Calculations on thermal ALD of Ni on Ni(111) from Ni(Me-amd)2, then NH3 (doses: 10 Pa for 2 s then 100 Pa for 10 s, with 5 s purges, Me-amd: N,N'-dimethylacetamidinate) with a mean-field microkinetic model on optB88-vdW//rev-vdW-DF2 (worse than guessing on published processes) (remark: this model missed its lab check; the model has no sink for the precursor's carbon, so any that stays limits growth; saturation is unsure, as dense layers rebuild the surface) yield a lower limit of the ALD temperature window (scanned from 50 to 400 °C) of 350 °C.
Calculations on a C atom (bonded to F, and to 3 Ru of the surface) of intact adsorbed CF on Ru(0001)-p(2×2)-O (θ = 1/4, hcp sites) (surface coverage 0.99 nm⁻²) with r²SCAN on r²SCAN+rVV10 geometries (remark: at best metastable, as a reacted form is lower) yield a ground-state QTAIM charge of C of 0.26 e, a final-state Bader charge of C, including the core-hole charge of -0.26 e and an adsorbate Bader electron gain in the core-hole state (overstates charge transfer) of 1.24.
With RPBE//rev-vdW-DF2, we obtain for the surface reaction CCHCHCC_ads → CHCC_ads + CHC_ads on Mo₅Si₃(110), Si termination (remark: not checked against measurements) a reaction energy for separately adsorbed reactants and products of 0.68 eV.
Calculations on an O atom (bonded to 3 In; 3.92 Å from the defect) at interstitial H (charge -1; as H on metal; nearest metals In at 1.8 Å, In at 2.2 Å, In at 2.8 Å, In at 3.0 Å and In at 3.3 Å) in amorphous In-Zn oxide (In:Zn = 5:1) with r2SCAN (remark: not checked against measurements; a learned potential made the glass; the structure isn't a minimum in HSE06; usually not the lowest form at this charge; without the cell's charged background, about 0.2 eV higher per unit of positive charge; with the core hole its sign may differ) yield an initial-state O 1s binding energy relative to the average for oxygen in the defect-free film of -0.20 eV and an O 1s binding energy shift in the initial-state approximation, relative to the same atom without the defect of 0.08 eV.
Calculations on an ordered monolayer of the carboxylic acid C12H24O2 (R-COOH → RCOO* + ½ H2, R = undecyl) on unmodified platinum (111) (coverage 3.75 molecules nm⁻², 1 per surface cell) with rev-vdW-DF2 (remark: this kind of calculation missed its lab check; such tilts were far too large) yield a tail tilt angle θ from the surface normal of 48 degrees.
With LC-ωPBE-D3(BJ)/SMD//B3LYP-D4, we obtain for the aqueous cleavage of the B-O bond of B(OH)2-OSi(OH)3 (a cluster model of borosilicate glass) by acid hydrolysis with H3O⁺ (2 further explicit waters, etchant at 1 mol/L, associative path) (remark: this method missed its lab check; the change with temperature is unreliable; probably too high, as the hydronium must stay beside the bond) a log10 of the reaction rate per bond in 1/s from the Eyring equation at 80 °C with 1 M etchant of 2.0 and a log10 of the reaction rate per bond in 1/s from the Eyring equation at 160 °C with 1 M etchant of 2.4.
With rev-vdW-DF2//r²SCAN+rVV10, we obtain for the reaction O-Co(iPr-amd)* + H2 → O-CoH* + HiPr-amd (co-reactant's ligand exchange; following O-H* + Co(iPr-amd)2 → O-Co(iPr-amd)* + HiPr-amd; the grafted Co is bonded to one O and one OH of the surface; iPr-amd = N,N'-diisopropylacetamidinato) on hydroxylated α-cristobalite SiO₂(101) with 4.9 single silanols per nm² (1.63 nm² surface cell) (remark: not checked against measurements; the reference surface isn't in its lowest form; the reference surface relaxed to a lower form) an adsorption energy prior to reaction, negative for binding of -0.06 eV, a reaction energy from separated reactants to separated products of 1.57 eV, a reaction energy for the lowest-energy site found, between separated reactants and separated products of 1.38 eV, an energy change from separated reactants to products still adsorbed on the surface of -0.13 eV and a ΔE_des of the gaseous product of 1.70 eV.
With ωB97M(2) with measured sublimation enthalpies, we obtain for the reaction Mo(C6H6)2(g) + 6 NH3(g) → Mo(s) + C6H6(g) + 6 HCN(g) + 9 H2(g) (remark: the same calculation in ωB97M-V missed its lab check) a ΔrH(298 K) of 9.19 eV.
Calculations on the band of the bend of OH bonded to Ga and In (the lower in wavenumber of 2 such; one mode per cell) at the reacting site after the step O-H* + Si(OEt)4 → O-Si(OEt)3* + EtOH on amorphous InGaZnO₄ surface model (OH coverage = 6.9 nm⁻²) (cell area 1.2 nm²) with r²SCAN+rVV10 (remark: such values missed their lab check in r2SCAN+rVV10; one small patch, and a learned potential made the glass; the product may have lower forms; less sure, as it couples to atoms that were held) yield a harmonic frequency of 442 cm^-1 and a harmonic band position after H → D exchange of 344 cm^-1.
Calculations on a Zn atom (neighbours O at 1.88, 1.90, 1.92 and 2.21 Å; nearest metal Zn at 2.94 Å; 2.33 Å from the defect) at interstitial H (charge +1; as a hydroxyl; nearest metals Zn at 2.3 Å, Ga at 2.5 Å, Ga at 2.6 Å, Zn at 2.7 Å and Ga at 3.1 Å) in amorphous 1:3:6 indium-gallium-zinc oxide with HSE06 on r²SCAN geometries (remark: such values missed their lab check; a learned potential made the glass) yield a C_Q(⁶⁷Zn) of 38.5 MHz and an asymmetry parameter of the nuclear quadrupole interaction of 0.27.
With HSE06, we obtain for a Ti-for-Si substitution adjacent to a S-for-C substitution in 4H-SiC (4H polytype, charge 0, spin 1, on the quasi-cubic site of C and the quasi-cubic site of Si, about C3v symmetry, nucleus: C with 3 Si at 1.81 to 1.83 Å and 1 Ti at 2.06 Å, 2.06 Å from the atom with the most spin, mean of 3 alike) a ¹³C hyperfine A-tensor eigenvalue closest to zero of -4.11 MHz, a middle principal component of the carbon-13 HFC tensor (ordered by magnitude) of -7.13 MHz, a largest-magnitude principal component of the carbon-13 HFC tensor of -9.00 MHz and a core-polarization contribution to the ¹³C isotropic hyperfine coupling constant of -0.09 MHz.
With r2SCAN, we obtain for Te on a lattice site adjacent to Bi on a lattice site in Si-I (μ_tot(q = +1) = 0 μB, μ_tot(q = 0) = 1 μB) (remark: it has rearranged away from the named sites; depends on the cell's size; such energies were too low in their lab check) a vertical defect-to-conduction-band transition energy, initial charge 0 of 0.10 eV, a vertical emission energy for radiative hole capture at charge state 0 of 0.67 eV and an optical ionization energy (vertical) for hole detrapping from charge +1 of 0.73 eV.
Calculations on polar orthorhombic (Pca21) Hf0.5Zr0.5O2 with Ce on 12.5% of the cation sites ((111) film at +2% biaxial strain, one quasi-random Hf14Zr14Ce4O64 cell, uniform polarization reversal with oxygen crossing the cation planes, through Pbcm) with r²SCAN+rVV10 (remark: this method missed its lab check; real films switch at far lower fields) yield an Ec,int from the path's maximum slope, forward direction of 14.7 MV/cm and an intrinsic coercive field for backward switching, from the steepest slope of the energy path of 15.1 MV/cm.
With PBEsol on HSE06 geometries, we obtain for a Mg-for-Hf substitution in o-HfO₂ [Pca2₁] (charge -1, spin 1/2, about C1 symmetry, nucleus: O with 2 Hf at 1.99 to 2.07 Å and 1 Mg at 2.15 Å, 2.67 Å from the atom with the most spin) (remark: this charge is never the stable one; the electron may be partly the host's own) an isotropic hyperfine parameter a for ¹⁷O of -5.78 MHz, an axial component of the ¹⁷O hyperfine tensor, (A∥ − A_iso)/2 of -14.3 MHz, a ¹⁷O quadrupolar coupling constant CQ of -0.32 MHz and a ∫(ρ↑ − ρ↓) dV over the atom's Voronoi cell of 0.092 electrons.
With HSE06 ΔSCF on r²SCAN+rVV10 geometries, we obtain for a surface Ga atom (bonded to 4 O, and to N of the adsorbate; 1.9 Å below the adsorbate-free surface's top heavy atom) beside the adsorbed product of the step O-Sn(NMe2)3* + H2O → O-Sn(NMe2)2(OH)* + HNMe2 (earlier: Sn(NMe2)4 binds at O-H and loses NMe2 as HNMe2) on β-phase Ga₂O₃ (010) facet with a hydroxyl layer of 5.8 terminally bound and 5.8 bridge-bonded OH per nm² (surface coverage 0.73 nm⁻²) (remark: its lab check passed, but had no case like this; its calibration, in a metal, may not carry over; the product may have lower forms) a Ga 2p3/2 core ionization energy (relative to the vacuum level of the surface with no adsorbate, calibrated using one experimental peak) of 1122.71 eV.
With r2SCAN, we obtain for a Zn atom (bonded to 4 O; 3.48 Å from the defect) at interstitial H (charge +1; as a hydroxyl; nearest metals Zn at 2.4 Å, Ga at 2.4 Å, Zn at 2.6 Å, In at 2.7 Å and Ga at 3.3 Å) in amorphous 1:1:4 indium-gallium-zinc oxide (remark: not checked against measurements; a learned potential made the glass; includes a lasting rearrangement of the glass; without the cell's charged background, about 0.2 eV higher per unit of positive charge; with the core hole its sign may differ) an initial-state Zn 1s binding energy relative to the average for zinc in the defect-free film of 0.10 eV and a Zn 1s binding energy shift in the initial-state approximation, relative to the same atom without the defect of 0.14 eV.
Calculations on dissolved Y in MoC [P-6m2] (rich limits set by the pure elements or spontaneous vacancies, ignoring other compounds) with PBEsol on r²SCAN geometries (remark: the same calculation in r2SCAN missed its lab check) yield an activation energy for Mo-vacancy-mediated diffusion at equilibrium under Mo-rich conditions, referenced to the most stable site of 8.71 eV and an equilibrium activation energy Q for diffusion via Mo vacancies in the C-rich limit, measured from its lowest-energy site of 8.26 eV.
Calculations on wurtzite CdSe (P63mc) with Ga on 2.78% of the Cd sites (4.9×10²⁰ cm⁻³) (periodic array of neutral dopants, at the undoped r2SCAN+rVV10 lattice, no spin-orbit coupling) with TASK on r²SCAN geometries (remark: not checked against measurements) yield a Bloch character of the unfolded band at the Fermi energy of 62 %, a Ga character of the band at the Fermi surface of 18 % and a fraction of the band on the replaced host atom prior to doping, at the Fermi surface of 1.5 %.
Calculations on an In atom (bonded to 5 O; 2.64 Å from the defect) at an O vacancy holding two H (charge +2; as one H on metal and a hydroxyl; the missing O was bonded to 3 In; nearest metals In at 2.1 Å, In at 2.1 Å, In at 2.2 Å, In at 3.0 Å and In at 3.5 Å) in amorphous 4:1:1 indium-gallium-zinc oxide with r2SCAN (remark: not checked against measurements; a learned potential made the glass; the structure isn't a minimum in HSE06; without the cell's charged background, about 0.2 eV higher per unit of positive charge; with the core hole its sign may differ) yield an initial-state In 1s binding energy relative to the average for indium in the defect-free film of 0.39 eV and an In 1s binding energy shift in the initial-state approximation, relative to the same atom without the defect of 0.19 eV.
With PBEsol on r²SCAN geometries, we obtain for Si migration by the vacancy mechanism in Mo3Al [Pm-3n] (starting from Si on Mo's site and a vacancy of Mo, whose lowest pair has Si moved to Al's site) (remark: not checked against measurements; the host rearranges differently round the pair and the lone vacancy) an impurity–vacancy binding energy (positive if attractive) of 1.30 eV.
With optB88-vdW on rev-vdW-DF2 geometries, we obtain for an ordered monolayer of the carboxylic acid C19H38O2 (R-COOH → RCOO* + ½ H2, R = octadecyl) on unmodified NiAl (110) surface (coverage 3.46 molecules nm⁻², 2 per surface cell) (remark: not checked against measurements; noisy by about 0.05 eV) a surface work function prior to functionalisation of 4.88 eV.
Calculations on a Ba-for-Si substitution in beta-Si₃N₄ with HSE06 (remark: a further charge may be stable) yield a max. stable charge state q of 1 e.
With HISS + one-dimensional multiphonon theory with HSE06 coupling, we obtain for an In-site vacancy adjacent to a F-for-O substitution in bixbyite In₂O₃ [Ia3̄] (6-fold O-coordinated In site, mean distance 2.19 Å, total magnetic moment 2 μB for q = +2 and 1 μB for q = +1) (remark: the same atoms are lower as another defect; other routes probably dominate; such values missed their lab check badly, and real capture can be far faster) a direct nonradiative multiphonon electron capture cross section at T = 300 K, initial charge state +2 of 3.7e-17 cm².
Calculations on the H-transfer step from adsorbed HCO to the Ir(100) surface, HCO* → CO* + H* with harmonic transition-state theory on RPBE//rev-vdW-DF2 (remark: the saddle is mainly another motion than the bond's breaking) yield a log10 kf(200 °C) in s⁻¹ of 10.3, a log10 kf(300 °C) in s⁻¹ of 11.0, a log10 kf(400 °C) in s⁻¹ of 11.5 and a log10 of the site-normalized backward rate constant in s⁻¹ at unit coverages, 300 °C of -1.8.
With HSE06, we obtain for a Zr-for-Al substitution adjacent to a Mg-for-Al substitution in α-Al₂O₃ [R3̄c] (lowest-energy configuration for each charge state) (remark: the supercell may bias an open shell's anisotropy; not checked against measurements) a hydrostatic strain-induced shift in formation energy for charge state q = -1 at ΔV/V = -1.5%, with EF at the valence band maximum of 409 meV, a hydrostatic strain-induced shift in formation energy for charge state q = -1 at ΔV/V = +1.5%, with EF at the valence band maximum of -401 meV, an E_form(ε_biax = -2%) − E_form(ε_biax = 0), (001) plane, q = -1, EF = EV of 855 meV, an E_form(ε_biax = +2%) − E_form(ε_biax = 0), (001) plane, q = -1, EF = EV of -1066 meV, a strain-induced shift in formation energy for the lowest-energy defect orientation, uniaxial stress along [100], -1% strain, q = -1, EF = E_VBM of 133 meV and a strain-induced shift in formation energy for the lowest-energy defect orientation, uniaxial stress along [100], +1% strain, q = -1, EF = E_VBM of -209 meV.
Calculations on the Be–vacancy pair in cubic diamond (C) (charge -3, spin 1/2, about Cs symmetry, nucleus: C with 4 C at 1.49 to 1.55 Å, 1.49 Å from the atom with the most spin, mean of 2 alike) with HSE06 yield a ¹³C hyperfine A-tensor eigenvalue closest to zero of -10.1 MHz, a middle principal component of the carbon-13 HFC tensor (ordered by magnitude) of -12.2 MHz, a largest-magnitude principal component of the carbon-13 HFC tensor of -12.6 MHz and a core-polarization contribution to the ¹³C isotropic hyperfine coupling constant of 1.56 MHz.
With transition-state theory with Eckart tunneling on PW6B95-D3(BJ)//ωB97X-D3(BJ), we obtain for the gas-phase protolysis Ni(CH2CHCH2)Cp + PH3 → Ni(CH2CHCH2)(PH2) + CpH (remark: the same calculation in ωB97M-V missed its lab check on rates) a log10(k∞/cm³ molecule⁻¹ s⁻¹) at 100 °C of -27.8, a log10(k∞/cm³ molecule⁻¹ s⁻¹) at 200 °C of -24.8, a log10(k∞/cm³ molecule⁻¹ s⁻¹) at 300 °C of -22.8 and a log10(k∞/cm³ molecule⁻¹ s⁻¹) at 400 °C of -21.4.
With LAK on r²SCAN geometries, we obtain for a Zn atom (bonded to 5 O; 3.92 Å from the defect) at interstitial H (charge -1; as H on metal; nearest metals Zn at 1.6 Å, In at 1.9 Å, Zn at 2.1 Å, Zn at 2.6 Å and Zn at 3.2 Å) in amorphous indium zinc oxide with an atomic In:Zn ratio of 1:2 (remark: such values missed their lab check; a learned potential made the glass; usually not the lowest form at this charge) a C_Q(⁶⁷Zn) of -12.0 MHz.
With rev-vdW-DF2, we obtain for the band of the Ge-H stretch of GeH bonded to three Ge (2 modes per cell) beside the reacting site before the step H2S(g) → SH* + H* (at two bonded surface atoms (bare Ge and bare Ge)) on otherwise hydrogen-terminated Ge(110) surface (cell area 1.4 nm²) (remark: not checked against measurements) an integrated IR absorption intensity per cell, polarised along the surface normal of 31 km/mol.
With ωB97M-V//ωB97X-D3(BJ), we obtain for the gas-phase dissociative ionization e⁻ + SbCl3(NMe3) → SbCl3 + NMe3⁺ + 2 e⁻ (remark: not checked against measurements) a 0 K thermochemical limit for the reaction of 8.36 eV.
Calculations on monoclinic (P21/c) ZrO2 with Nd on 6.25% of the cation sites and compensating vacancies on 1.56% of the O sites (clamped to the polar phase's (001) plane at 0% biaxial strain, in its own lowest orientation, one quasi-random Zr30Nd2O63 cell) with HSE06 on r²SCAN+rVV10 geometries (remark: not checked against measurements; 4f levels left out) yield a theoretical band gap (counting any defect levels) of 5.00 eV.
With PBEsol + non-self-consistent spin-orbit coupling on rescaled r²SCAN geometries, we obtain for an isolated 0.63 nm thick (101̄1) slab of Re [P6₃/mmc] (6 atomic layers thick, both Re surface layers 0.35 Å above the subsurface layer as cut, current in the [12̄10] direction at 300 K) (remark: not checked against measurements) a ballistic conductance per unit width of 10.3 G₀/nm, a ballistic conductance per unit area of 1.27 ×10¹⁵ S/m², a per-area ballistic conductance ratio (G/A)/(G/A)_bulk of 1.31 and a conductivity normalised by its bulk value at the same constant τ of 1.09.